Relaxed structures from a DFT study of the reaction Si-O + H2 → Si-H + H-O of one molecule with one Si-O bond in borosilicate glass with four B to 15 Si (modelled as Si30B8O72)

They can include metastable forms, forms that only their symmetry keeps from distorting, and reference structures, such as a clean host or a free molecule. Many lattices were held, and may come from another functional. Learned potentials proposed many of the starting structures, and made any amorphous part.

A cell of the film after the reaction (8 B, 2 H, 72 O and 30 Si atoms), relaxed in r2SCAN+rVV10:
112
Lattice="11.9836 0.0909 0.2505 0.0905 11.5842 0.0179 0.25 0.0179 11.8101" pbc="T T T"
Si 0.887 1.706 0.342
O 6.705 7.99 0.479
O 2.412 9.684 0.543
O 0.675 0.133 0.567
O 11.634 9.511 0.72
O 2.312 2.116 0.981
Si 8.178 8.059 1.103
O 9.438 11.006 1.247
B 10.433 2.637 1.311
O 3.746 7.524 1.253
B 9.965 6.032 1.392
O 11.781 2.586 1.496
O 8.727 6.614 1.567
O 9.619 3.015 2.334
O 2.164 4.245 2.429
O 10.786 5.795 2.435
O 8.137 9.031 2.401
Si 2.437 2.64 2.506
Si 8.776 10.501 2.649
O 3.952 2.291 2.929
Si 3.568 7.524 2.853
O 2.366 6.503 3.163
O 7.616 11.493 3.172
B 2.255 5.175 3.418
O 3.162 8.993 3.378
O 1.435 1.896 3.548
O 4.958 7.092 3.576
O 5.837 3.829 3.65
O 9.937 10.382 3.738
B 10.73 5.755 3.797
Si 9.611 3.272 3.938
O 5.305 10.424 3.928
B 7.003 4.34 4.148
Si 4.938 2.589 4.16
O 0.327 11.167 4.153
O 8.071 3.533 4.306
O 2.934 11.439 4.344
Si 6.498 11.432 4.339
O 10.484 4.557 4.407
Si 3.79 10.079 4.384
Si 1.425 0.603 4.519
O 7.013 5.648 4.523
O 11.002 6.876 4.503
O 5.82 1.322 4.559
O 10.114 1.953 4.724
O 2.268 4.762 4.714
Si 5.692 6.533 4.904
Si 10.937 10.62 4.963
O 4.123 3.076 5.474
O 4.596 5.668 5.737
O 11.216 9.204 5.671
O 7.192 10.955 5.715
Si 3.439 4.52 5.783
O 6.335 7.706 5.819
Si 10.629 7.707 5.83
B 9.778 1.312 5.894
O 3.772 9.464 5.881
O 9.02 7.71 5.99
O 1.256 1.038 6.068
O 10.252 11.597 6.072
Si 7.63 7.78 6.806
O 9.072 1.957 6.857
O 11.354 7.064 7.12
O 2.681 4.52 7.189
Si 6.941 10.642 7.29
Si 3.919 9.962 7.418
Si 1.505 0.581 7.597
O 7.555 9.183 7.605
O 5.356 10.675 7.622
O 2.759 11.047 7.714
O 7.564 6.563 7.871
O 7.62 0.143 8.172
Si 8.271 1.617 8.224
O 1.573 7.325 8.326
O 1.944 1.912 8.401
O 7.115 2.737 8.351
O 3.809 8.67 8.377
Si 11.954 7.529 8.54
O 12.192 11.636 8.459
O 4.696 3.655 8.559
Si 3.354 4.53 8.648
O 11.544 9.073 8.797
O 3.745 6.049 9.022
Si 2.986 7.476 9.086
Si 6.083 3.461 9.35
O 9.242 1.736 9.512
Si 7.357 6.333 9.458
Si 11.891 10.467 9.53
B 1.773 2.601 9.563
O 2.325 3.848 9.712
O 6.628 4.932 9.743
O 11.365 6.55 9.667
O 10.25 4.136 9.929
O 6.434 7.542 10.019
O 8.789 6.344 10.205
O 1.255 10.237 10.196
Si 10.25 5.685 10.417
O 1.066 2.039 10.581
O 5.876 2.502 10.638
Si 9.424 2.901 10.623
O 10.662 10.777 10.561
O 2.807 7.764 10.667
H 8.145 3.425 11.099
B 6.177 8.19 11.185
H 5.256 2.712 11.344
O 5.069 9.007 11.257
Si 3.636 8.516 11.831
O 9.47 8.728 11.836
Si 1.243 10.252 11.827
O 10.202 2.296 11.897
O 10.644 5.649 11.982
Si 10.418 10.036 11.986

A cell of the film with the gas or its products, at a minimum along the reaction's path (8 B, 2 H, 72 O and 30 Si atoms), relaxed in r2SCAN+rVV10:
112
Lattice="11.5515 0.1572 -0.0974 0.1577 11.8172 0.1142 -0.0971 0.1138 11.9483" pbc="T T T"
O 3.443 4.342 0.219
B 3.501 5.704 0.255
Si 0.182 3.844 0.385
Si 1.06 6.793 0.351
B 1.663 10.472 0.409
O 7.479 10.167 0.465
Si 8.814 11.06 0.466
O 0.349 10.757 0.618
O 6.997 4.648 0.698
O 8.329 0.738 0.913
O 2.541 6.429 0.916
O 4.983 9.604 0.92
O 2.371 9.754 1.332
O 0.183 7.505 1.515
O 9.849 10.373 1.511
B 11.173 10.676 1.651
Si 3.83 10.031 1.949
O 0.284 3.799 2
Si 6.835 4.185 2.236
O 3.935 11.633 2.236
Si 7.739 1.202 2.353
O 6.242 0.618 2.515
O 7.641 2.802 2.465
O 5.259 4.082 2.598
O 9.783 6.628 2.903
Si 11.292 7.218 2.922
O 0.198 10.629 2.975
Si 4.782 0.517 3.184
O 2.64 4.032 3.201
O 7.523 5.297 3.163
Si 1.059 4.319 3.333
O 4.039 9.248 3.354
O 8.728 0.597 3.473
O 0.779 5.914 3.512
O 4.173 1.931 3.612
Si 4.12 3.541 3.617
Si 8.887 5.713 3.89
O 11.299 8.455 3.953
Si 11.294 10.042 4.248
O 9.756 4.405 4.294
O 5.042 11.356 4.585
O 0.461 3.601 4.67
B 9.09 11.713 4.737
Si 4.462 9.852 4.807
O 9.854 10.574 4.755
O 4.432 4.057 5.101
B 10.799 4.086 5.128
O 8.494 6.515 5.235
O 5.627 8.965 5.477
O 0.815 10.235 5.481
O 3.141 9.91 5.736
O 8.368 0.351 5.778
B 2.035 10.714 5.822
O 1.963 0.188 6.157
O 6.428 5.205 6.292
Si 5.246 4.148 6.485
O 10.635 4.101 6.48
Si 7.67 6.178 6.591
H 11.13 1.054 6.683
H 10.975 1.752 6.891
O 5.9 2.724 6.888
Si 6.379 8.94 6.914
O 7.54 10.044 7.025
O 4.354 0.605 7.17
O 7.112 7.547 7.182
Si 8.171 11.487 7.319
Si 2.771 0.894 7.362
O 2.519 2.493 7.395
O 4.181 4.559 7.632
O 8.668 5.479 7.646
O 1.577 4.935 7.654
Si 5.583 1.441 7.809
Si 10.195 4.983 7.763
O 11.153 6.3 7.905
O 6.903 0.562 7.95
O 5.214 9.146 8.013
Si 2.76 3.936 8.096
B 0.964 6.078 8.08
O 9.437 11.451 8.318
O 1.698 7.119 8.563
O 2.288 0.243 8.757
O 10.352 4.097 9.102
O 1.158 9.702 9.097
O 5.122 1.87 9.294
O 5.404 6.972 9.475
Si 4.938 8.533 9.476
Si 9.79 0.276 9.601
O 11.396 0.277 9.612
Si 1.818 8.319 9.63
O 2.728 3.83 9.702
Si 1.413 11.185 9.732
O 9.319 1.802 9.799
O 3.381 8.641 9.855
Si 9.507 3.332 10.25
O 8.041 3.974 10.38
O 5.614 4.807 10.356
B 5.135 6.074 10.453
O 5.864 9.357 10.496
Si 5.069 1.536 10.874
O 9.315 11.236 10.925
O 1.095 7.891 11.023
Si 2.733 3.295 11.222
Si 6.691 3.998 11.239
O 2.128 10.982 11.181
O 5.526 11.823 11.336
O 3.595 1.948 11.396
O 4.363 6.501 11.516
O 6.164 2.502 11.576
O 1.224 3.001 11.693
O 10.239 3.521 11.689
O 0.267 5.504 11.835
Si 5.903 10.313 11.78

A cell of the film with the gas or its products, at a minimum along the reaction's path (8 B, 2 H, 72 O and 30 Si atoms), relaxed in r2SCAN+rVV10:
112
Lattice="11.5515 0.1572 -0.0974 0.1577 11.8172 0.1142 -0.0971 0.1138 11.9483" pbc="T T T"
O 3.508 4.314 0.085
O 7.516 10.111 0.083
B 1.706 10.452 0.196
B 3.503 5.662 0.267
Si 8.802 11.065 0.28
Si 0.175 3.854 0.429
O 0.373 10.62 0.43
Si 1.15 6.743 0.55
O 6.908 4.801 0.706
O 8.193 0.69 0.787
O 2.593 6.247 1.119
O 5.169 9.962 1.133
O 2.514 9.9 1.152
O 9.836 10.382 1.332
B 11.185 10.577 1.464
O 0.285 7.502 1.685
O 0.258 3.756 2.043
Si 3.839 10.235 1.985
Si 7.693 1.233 2.234
Si 6.801 4.23 2.214
O 7.639 2.843 2.312
O 3.819 11.819 2.396
O 6.186 0.716 2.503
O 5.229 4.085 2.602
O 0.22 10.48 2.791
O 9.789 6.669 2.965
Si 11.318 7.201 3.06
O 7.502 5.305 3.184
Si 4.782 0.622 3.285
O 8.73 0.625 3.313
O 2.587 3.945 3.255
Si 1.007 4.245 3.405
O 3.971 9.368 3.359
O 0.739 5.838 3.644
Si 4.109 3.617 3.685
O 4.273 2.021 3.869
Si 8.85 5.759 3.922
O 11.362 8.451 4.083
Si 11.347 10.072 4.151
O 9.698 4.447 4.345
O 9.899 10.63 4.608
O 5.111 11.388 4.617
B 9.136 11.771 4.585
O 0.36 3.505 4.71
Si 4.463 9.91 4.818
O 4.393 4.345 5.083
B 10.712 4.037 5.174
O 8.452 6.618 5.232
O 0.857 10.431 5.337
O 5.61 9.002 5.501
O 8.458 0.44 5.634
O 3.15 9.998 5.761
B 2.064 10.831 5.813
O 2.003 0.262 6.248
O 6.334 5.485 6.333
O 10.51 4.007 6.524
Si 5.184 4.395 6.482
Si 7.645 6.356 6.614
O 5.847 2.959 6.827
Si 6.375 9.103 6.937
O 7.477 10.273 6.995
O 4.482 0.689 7.148
O 2.744 2.643 7.124
O 7.204 7.761 7.238
Si 8.228 11.676 7.208
Si 2.91 1.054 7.323
O 1.472 4.82 7.482
O 4.129 4.792 7.646
O 8.613 5.562 7.63
Si 5.661 1.642 7.737
Si 10.119 5.01 7.736
O 7.055 0.876 7.807
O 11.131 6.3 7.771
Si 2.763 4 7.999
O 5.201 9.332 8.023
B 0.906 5.888 8.099
H 11.522 9.053 8.236
O 9.517 11.613 8.186
H 1.502 10.517 8.427
O 2.43 0.764 8.845
O 1.677 6.616 8.948
O 10.311 4.249 9.145
O 5.221 2.043 9.236
O 0.24 8.84 9.256
O 5.125 7.119 9.385
O 3.007 8.75 9.414
Si 4.624 8.667 9.372
Si 9.85 0.424 9.492
O 11.456 0.481 9.499
Si 1.522 11.487 9.508
O 2.643 3.777 9.589
O 9.313 1.924 9.739
Si 1.576 8.042 9.706
Si 9.481 3.431 10.268
O 5.648 5.026 10.298
O 8.02 4.072 10.431
B 5.007 6.218 10.388
O 5.312 9.438 10.595
Si 5.084 1.655 10.799
O 9.398 11.347 10.792
O 2.107 10.934 10.927
Si 2.703 3.29 11.126
Si 6.639 4.164 11.233
O 5.615 11.954 11.231
O 3.568 1.942 11.285
O 1.333 7.873 11.288
O 4.224 6.58 11.475
O 6.071 2.682 11.568
O 1.217 3.042 11.69
O 10.231 3.561 11.704
Si 5.847 10.431 11.724
O 0.269 5.534 11.955

A cell of the film after the reaction (8 B, 2 H, 72 O and 30 Si atoms), relaxed in r2SCAN+rVV10:
112
Lattice="11.5515 0.1572 -0.0974 0.1577 11.8172 0.1142 -0.0971 0.1138 11.9483" pbc="T T T"
O 3.447 4.446 0.051
B 3.455 5.795 0.216
O 7.463 10.118 0.154
B 1.653 10.491 0.301
Si 8.754 11.064 0.337
Si 0.185 3.91 0.366
Si 1.053 6.848 0.424
O 0.307 10.619 0.478
O 6.978 4.831 0.702
O 8.179 0.692 0.849
O 2.512 6.415 1
O 5.07 9.909 1.078
O 2.418 9.855 1.24
O 9.779 10.362 1.383
B 11.121 10.597 1.513
O 0.175 7.575 1.574
O 0.328 3.821 1.978
Si 3.791 10.211 1.992
Si 6.813 4.246 2.197
Si 7.658 1.239 2.284
O 7.626 2.85 2.332
O 3.786 11.805 2.349
O 6.141 0.731 2.514
O 5.23 4.106 2.524
O 0.153 10.565 2.835
O 9.742 6.667 2.888
Si 11.251 7.256 2.96
O 7.48 5.304 3.205
Si 4.711 0.647 3.25
O 2.636 4.123 3.251
Si 1.042 4.352 3.341
O 8.659 0.643 3.401
O 3.97 9.384 3.381
O 0.719 5.935 3.542
Si 4.132 3.664 3.635
O 4.166 2.059 3.759
Si 8.852 5.762 3.893
O 11.26 8.483 4.005
Si 11.296 10.092 4.173
O 9.724 4.461 4.306
O 5.006 11.466 4.63
O 0.417 3.605 4.652
O 9.871 10.661 4.679
B 9.077 11.777 4.664
Si 4.447 9.951 4.834
O 4.553 4.298 5.048
B 10.766 4.104 5.123
O 8.491 6.617 5.217
O 0.855 10.348 5.343
O 5.664 9.093 5.456
O 8.378 0.406 5.721
O 3.15 9.969 5.8
B 2.03 10.757 5.873
O 1.912 0.163 6.372
Si 5.344 4.192 6.446
O 6.621 5.143 6.369
O 10.591 4.094 6.479
Si 7.721 6.28 6.605
O 5.848 2.68 6.74
Si 6.399 9.053 6.906
O 2.797 2.563 7.108
O 7.632 10.089 7.05
O 7.036 7.606 7.162
O 4.399 0.509 7.265
Si 8.241 11.565 7.286
Si 2.852 0.976 7.397
O 1.667 4.823 7.423
O 4.32 4.639 7.619
Si 10.245 5.032 7.748
O 8.803 5.731 7.668
Si 5.617 1.457 7.769
O 6.962 0.62 7.924
O 11.333 6.255 7.877
Si 2.906 3.932 7.959
O 5.221 9.345 7.97
B 1.121 5.826 8.144
O 9.541 11.642 8.25
H 11.336 8.153 8.283
O 0.433 8.656 8.676
H 1.279 10.526 8.741
O 2.339 0.81 8.924
O 1.888 6.509 9.04
O 10.363 4.17 9.103
O 5.201 2.008 9.23
Si 4.644 8.726 9.338
O 5.132 7.176 9.376
O 3.025 8.826 9.405
O 2.739 3.761 9.547
Si 9.787 0.475 9.574
Si 1.627 8.029 9.573
O 11.386 0.638 9.696
Si 1.434 11.596 9.695
O 9.165 1.952 9.79
Si 9.471 3.462 10.255
O 5.648 5.097 10.326
O 8.061 4.22 10.385
B 5.018 6.296 10.397
O 5.345 9.535 10.524
Si 5.114 1.705 10.819
O 9.334 11.354 10.841
Si 2.732 3.363 11.106
O 1.165 7.975 11.13
O 2.101 11.101 11.103
O 5.455 0.193 11.202
Si 6.685 4.24 11.21
O 3.628 2.051 11.354
O 6.159 2.736 11.502
O 4.242 6.687 11.476
O 1.223 3.111 11.605
O 10.235 3.583 11.685
Si 5.812 10.462 11.734
O 0.221 5.592 11.869

A cell of the film after the gas was taken out (8 B, 72 O and 30 Si atoms), relaxed in r2SCAN+rVV10:
110
Lattice="11.5515 0.1572 -0.0974 0.1577 11.8172 0.1142 -0.0971 0.1138 11.9483" pbc="T T T"
O 3.446 4.341 0.227
B 3.506 5.704 0.255
Si 0.179 3.852 0.394
Si 1.07 6.798 0.358
O 7.482 10.171 0.446
B 1.671 10.463 0.416
Si 8.82 11.056 0.446
O 0.352 10.737 0.61
O 6.977 4.641 0.692
O 8.339 0.736 0.892
O 2.551 6.433 0.919
O 4.995 9.612 0.96
O 2.379 9.753 1.344
O 0.197 7.507 1.527
O 9.847 10.363 1.495
B 11.172 10.657 1.641
O 0.275 3.8 2.008
Si 3.83 10.036 1.976
Si 6.836 4.177 2.231
Si 7.746 1.195 2.332
O 3.93 11.639 2.259
O 7.645 2.794 2.45
O 6.248 0.614 2.492
O 5.264 4.082 2.611
O 9.799 6.606 2.9
Si 11.303 7.207 2.93
O 0.197 10.604 2.964
Si 4.799 0.519 3.188
O 2.639 4.011 3.194
O 7.538 5.284 3.152
Si 1.061 4.309 3.338
O 8.736 0.585 3.45
O 4.028 9.26 3.387
O 0.793 5.905 3.52
O 4.198 1.931 3.629
Si 4.121 3.54 3.623
Si 8.896 5.702 3.891
O 11.296 8.438 3.966
Si 11.302 10.028 4.245
O 9.758 4.4 4.322
O 5.084 11.359 4.586
O 0.464 3.585 4.673
B 9.103 11.712 4.72
Si 4.476 9.87 4.832
O 9.867 10.573 4.751
O 4.407 4.068 5.109
B 10.803 4.054 5.143
O 8.482 6.518 5.221
O 5.638 8.974 5.497
O 0.841 10.21 5.461
O 8.386 0.364 5.759
O 3.168 9.968 5.776
B 2.03 10.73 5.842
O 1.898 0.198 6.204
O 6.394 5.237 6.285
O 10.644 4.022 6.496
Si 5.228 4.166 6.487
Si 7.664 6.176 6.58
O 5.895 2.747 6.887
Si 6.41 8.948 6.925
O 7.576 10.05 7.022
O 4.335 0.631 7.137
O 7.146 7.554 7.19
Si 8.184 11.507 7.302
Si 2.756 0.904 7.377
O 2.494 2.501 7.42
O 4.165 4.566 7.639
O 1.565 4.946 7.649
O 8.654 5.426 7.607
Si 10.185 4.946 7.745
Si 5.573 1.449 7.788
O 6.894 0.568 7.915
O 11.12 6.283 7.855
O 5.252 9.162 8.03
Si 2.743 3.949 8.105
B 0.93 6.083 8.058
O 9.455 11.507 8.297
O 1.641 7.135 8.549
O 2.32 0.243 8.783
O 10.348 4.107 9.114
O 1.15 9.716 9.109
O 5.113 1.854 9.281
O 5.4 6.964 9.462
Si 4.936 8.526 9.474
Si 9.804 0.293 9.598
O 11.413 0.303 9.605
Si 1.803 8.322 9.622
O 2.711 3.855 9.712
Si 1.424 11.194 9.744
O 9.324 1.811 9.823
O 3.372 8.627 9.819
Si 9.503 3.344 10.262
O 5.603 4.798 10.346
O 8.034 3.978 10.381
B 5.129 6.067 10.441
O 5.838 9.334 10.526
Si 5.057 1.527 10.862
O 9.328 11.228 10.905
O 1.102 7.894 11.028
Si 2.727 3.302 11.226
Si 6.679 3.991 11.233
O 2.139 10.979 11.192
O 5.506 11.814 11.334
O 3.585 1.951 11.383
O 4.36 6.499 11.504
O 6.156 2.492 11.56
O 1.22 3.006 11.703
O 10.231 3.541 11.701
O 0.273 5.51 11.846
Si 5.894 10.31 11.791

A cell of the film with the gas or its products, at a minimum along the reaction's path (8 B, 2 H, 72 O and 30 Si atoms), relaxed in r2SCAN+rVV10:
112
Lattice="11.9836 0.0909 0.2505 0.0905 11.5842 0.0179 0.25 0.0179 11.8101" pbc="T T T"
Si 3.243 8.307 0.102
Si 0.617 1.63 0.168
Si 0.961 10.226 0.17
O 11.002 1.922 0.324
O 10.242 5.862 0.262
Si 10.071 10.133 0.279
O 8.839 2.763 0.518
O 6.611 8.026 0.45
O 0.985 0.154 0.707
O 2.244 9.426 0.695
O 11.517 9.695 0.907
B 10.021 2.426 1.123
O 1.282 2.725 1.124
Si 8.036 8.168 1.153
O 3.624 7.278 1.289
O 9.307 11.124 1.331
B 9.76 6.095 1.507
O 8.571 6.751 1.706
O 10.252 2.619 2.445
O 7.891 9.179 2.411
O 3.473 2.949 2.523
O 10.475 5.623 2.543
Si 1.85 2.975 2.599
Si 8.689 10.549 2.738
Si 3.672 7.387 2.901
O 1.356 4.451 3.049
O 5.838 3.934 3.063
O 3.327 8.896 3.349
O 5.41 1.339 3.388
O 7.69 11.589 3.428
Si 4.763 2.796 3.472
O 2.525 6.443 3.492
O 5.138 6.985 3.465
O 1.33 1.871 3.65
O 8.036 3.32 3.671
B 7.037 4.239 3.665
O 9.899 10.211 3.727
Si 9.618 3.05 3.869
B 2.07 5.245 3.908
B 10.66 5.534 3.886
O 5.367 10.4 4.022
O 0.281 11.111 3.963
Si 6.175 0.153 4.145
O 2.916 11.36 4.176
O 7.166 5.445 4.294
Si 1.397 0.475 4.439
Si 3.825 10.036 4.357
O 10.36 4.351 4.503
O 11.189 6.585 4.58
O 9.881 1.788 4.822
Si 5.918 6.395 4.755
Si 10.974 10.498 4.879
O 4.339 3.04 5.017
O 2.375 4.777 5.158
O 11.436 9.082 5.503
H 1.786 7.862 5.583
O 6.394 0.438 5.735
O 4.872 5.555 5.658
O 6.528 7.569 5.669
Si 10.761 7.629 5.732
O 9.154 7.796 5.659
Si 3.8 4.352 5.794
O 3.713 9.486 5.874
O 1.2 0.72 6.019
B 9.797 1.126 6.009
H 1.854 7.241 5.984
O 10.318 11.411 6.067
Si 7.803 8.189 6.437
O 7.615 9.79 6.477
Si 6.724 11.022 7.025
O 9.302 1.752 7.112
O 11.249 7.083 7.165
O 3.599 3.943 7.31
Si 3.866 9.869 7.439
Si 1.459 0.448 7.582
O 5.341 10.493 7.665
O 2.749 10.971 7.815
O 7.942 7.647 7.948
O 7.43 0.237 8.161
O 1.867 1.884 8.197
O 7.143 2.87 8.165
Si 8.215 1.644 8.296
O 1.458 7.191 8.402
O 3.69 8.556 8.353
O 12.175 11.535 8.53
Si 11.847 7.465 8.608
O 6.815 5.429 8.716
Si 3.649 4.368 8.852
O 3.704 5.969 8.941
O 11.482 9.004 8.952
Si 2.901 7.356 9.092
Si 7.437 6.827 9.228
Si 6.556 3.925 9.254
B 1.872 2.458 9.432
O 4.982 3.731 9.507
O 2.382 3.715 9.619
Si 11.848 10.416 9.643
O 11.225 6.428 9.662
O 8.917 1.787 9.758
O 6.309 7.717 9.973
O 9.881 4.197 10.191
O 8.658 6.546 10.247
O 1.181 10.187 10.349
O 1.39 1.741 10.47
Si 10.055 5.776 10.528
O 10.605 10.812 10.633
O 7.335 3.68 10.655
O 2.742 7.601 10.682
Si 8.842 3.073 10.753
B 6.042 8.246 11.197
O 4.882 8.957 11.371
O 9.387 8.832 11.943

A cell of the film with the gas or its products, at a minimum along the reaction's path (8 B, 2 H, 72 O and 30 Si atoms), relaxed in r2SCAN+rVV10:
112
Lattice="11.9836 0.0909 0.2505 0.0905 11.5842 0.0179 0.25 0.0179 11.8101" pbc="T T T"
Si 0.87 1.591 0.195
Si 3.407 8.143 0.225
O 9.463 8.598 0.246
Si 1.197 10.169 0.229
Si 10.314 9.958 0.473
O 6.914 7.838 0.567
O 1.237 0.11 0.727
O 2.514 9.401 0.689
B 10.168 2.105 0.765
O 11.799 9.611 1.054
Si 8.371 7.866 1.218
O 1.215 2.696 1.301
B 10.151 5.898 1.409
O 3.517 7.133 1.489
O 8.869 6.379 1.563
O 9.524 10.861 1.563
O 10.224 2.294 2.108
O 10.899 5.591 2.487
O 8.34 8.729 2.59
O 3.39 2.763 2.718
O 8.032 3.686 2.685
Si 1.785 2.922 2.78
O 5.694 3.915 2.941
Si 8.72 10.281 2.862
O 7.373 11.119 3.014
Si 3.567 7.348 3.097
O 1.422 4.426 3.25
B 6.966 4.366 3.196
O 5.472 1.276 3.286
Si 9.347 2.967 3.281
Si 4.787 2.701 3.501
O 3.095 8.846 3.451
O 5.073 7.098 3.642
O 1.143 1.889 3.827
B 10.785 5.218 3.806
O 2.525 6.401 3.862
O 7.14 5.476 3.973
Si 6.182 11.553 3.985
O 10.271 3.99 4.116
O 5.097 10.368 4.098
B 2.156 5.136 4.16
O 9.6 10.34 4.194
O 2.66 11.314 4.201
O 8.915 1.815 4.315
Si 3.566 10.005 4.447
O 11.977 11.303 4.426
Si 1.204 0.483 4.586
H 11.665 8.38 4.646
Si 6.002 6.36 4.744
O 11.191 5.994 4.832
O 4.58 2.898 5.1
O 2.574 4.552 5.327
Si 10.643 10.93 5.255
O 6.62 0.247 5.475
Si 10.967 7.445 5.529
B 9.111 1.614 5.649
O 9.361 7.712 5.613
O 5.071 5.43 5.678
O 6.747 7.423 5.692
Si 4.05 4.2 5.907
O 3.437 9.494 5.985
O 9.92 0.597 6.058
O 1.151 0.701 6.176
Si 8.028 8.072 6.431
O 11.008 9.855 6.409
O 7.761 9.667 6.532
O 8.491 2.373 6.589
Si 6.827 10.943 6.851
O 11.595 7.275 7.014
H 10.732 10.028 7.318
O 5.382 10.523 7.416
O 3.966 3.827 7.457
Si 3.872 9.967 7.479
Si 1.47 0.504 7.731
O 7.45 0.309 7.923
Si 7.901 1.855 8.01
O 8.21 7.549 7.951
O 2.852 11.131 7.958
O 1.764 1.986 8.301
O 6.65 2.836 8.318
O 1.57 7.519 8.466
Si 11.967 7.563 8.537
O 3.847 8.736 8.52
O 3.709 6.095 8.688
O 12.228 11.531 8.715
O 6.955 5.441 8.777
Si 3.723 4.506 8.9
O 11.428 9.029 9.028
Si 3.025 7.483 9.124
O 8.954 1.978 9.236
Si 7.679 6.801 9.267
Si 6.501 4.021 9.411
B 2.002 2.576 9.501
O 11.381 6.382 9.461
O 2.38 3.895 9.552
Si 11.929 10.371 9.793
O 4.962 4.111 9.874
O 10.085 4.149 10.117
O 6.613 7.737 10.053
O 8.898 6.479 10.282
O 1.311 10.078 10.41
Si 8.977 3.019 10.476
Si 10.319 5.715 10.456
O 1.921 1.84 10.639
O 7.498 3.683 10.64
O 2.964 7.476 10.745
O 10.751 10.739 10.86
B 6.319 8.087 11.338
O 5.121 8.678 11.608
O 11.533 1.779 11.876
O 9.259 2.325 11.896
O 10.914 5.772 11.963

A cell of the film after the reaction (8 B, 2 H, 72 O and 30 Si atoms), relaxed in r2SCAN+rVV10:
112
Lattice="11.9836 0.0909 0.2505 0.0905 11.5842 0.0179 0.25 0.0179 11.8101" pbc="T T T"
Si 1.17 10.231 0.149
Si 3.347 8.145 0.177
O 9.41 8.665 0.208
Si 0.558 1.568 0.279
O 8.88 2.39 0.445
Si 10.234 10.056 0.358
O 1.357 0.185 0.546
O 6.852 7.866 0.54
O 2.432 9.389 0.636
O 10.976 1.349 0.66
O 11.721 9.807 0.988
B 9.849 1.849 1.233
Si 8.308 7.958 1.191
O 1.028 2.694 1.319
B 10.249 6.236 1.328
O 9.345 10.945 1.388
O 8.896 6.49 1.509
O 3.503 7.181 1.47
O 11.075 6.335 2.415
O 3.369 2.598 2.498
O 8.203 8.874 2.53
O 9.735 1.897 2.591
Si 1.787 2.877 2.721
O 7.81 3.643 2.818
Si 8.777 10.367 2.813
O 5.496 4.008 2.967
Si 3.456 7.433 3.073
O 1.525 4.4 3.191
B 6.783 4.412 3.237
O 10.357 4.287 3.253
O 7.642 11.354 3.34
O 5.553 1.357 3.395
Si 4.675 2.694 3.438
Si 9.219 3.175 3.439
O 3.156 8.99 3.376
B 10.839 5.538 3.509
O 2.266 6.564 3.72
O 1.226 1.845 3.823
O 4.878 7.078 3.76
O 9.954 10.251 3.893
O 7.008 5.55 3.955
O 5.316 10.365 4.037
Si 6.194 0.072 4.114
B 2.075 5.269 4.089
O 0.412 10.959 4.164
Si 3.782 10.031 4.424
O 2.987 11.438 4.353
Si 1.427 0.461 4.608
H 11.613 8.377 4.683
O 11.061 5.943 4.785
Si 5.885 6.37 4.805
O 8.964 2.827 5.004
O 4.229 2.929 4.979
Si 10.873 10.992 4.977
O 10.344 0.946 5.147
O 2.476 4.849 5.329
Si 10.895 7.408 5.501
O 9.302 7.723 5.599
O 6.506 0.346 5.688
O 5.05 5.352 5.748
O 6.663 7.426 5.731
B 9.533 1.842 5.758
Si 3.878 4.241 5.859
O 3.698 9.378 5.909
O 1.247 0.741 6.186
Si 7.971 8.086 6.424
O 10.754 10.184 6.376
O 7.704 9.682 6.461
O 11.56 7.244 6.962
Si 6.822 10.93 6.979
O 9.327 1.78 7.096
H 11.158 10.622 7.145
O 3.728 3.751 7.368
Si 3.949 9.782 7.463
O 5.417 10.436 7.601
Si 1.534 0.346 7.713
O 8.157 7.557 7.943
O 2.821 10.863 7.877
O 7.516 0.172 8.105
O 7.119 2.799 8.197
Si 8.233 1.612 8.256
O 1.594 7.221 8.393
O 3.858 8.494 8.426
O 1.947 1.701 8.466
Si 11.982 7.387 8.494
O 12.209 11.343 8.528
O 6.967 5.381 8.756
Si 3.747 4.28 8.885
O 3.778 5.885 8.868
Si 3.028 7.286 9.112
O 11.509 8.833 9.068
Si 7.663 6.756 9.243
Si 6.651 3.892 9.304
O 11.337 6.165 9.328
B 1.817 2.482 9.575
O 5.081 3.744 9.619
O 9.004 1.724 9.678
O 2.47 3.677 9.675
Si 11.911 10.257 9.703
O 6.58 7.665 10.035
O 8.899 6.426 10.236
O 1.29 10.096 10.336
O 10.077 4.054 10.351
Si 10.31 5.656 10.452
O 1.018 2.06 10.578
O 7.488 3.625 10.666
O 2.888 7.45 10.72
O 10.694 10.707 10.685
Si 8.961 2.94 10.751
B 6.263 8.069 11.296
O 5.057 8.668 11.521
O 10.976 5.952 11.905
